| Crystal | System | Method | Remark | Solution energy (taking up hexagonal La2O3 and giving off monoclinic ZrO2) [eV per La] |
|---|---|---|---|---|
| a free-standing (111) film of 6 cation layers cut from polar orthorhombic (Pca21) ZrO2 | polar axis c, with 1 × (OH⁻ added on the positive face and H⁺ added on the negative face), doped with 2 La for Zr and 1 O vacancy per 46 Å² cell, dopants in the outermost cation layer at the polarization's positive face | r2SCAN on r2SCAN+rVV10 geometries | not checked against measurements | -1.004 |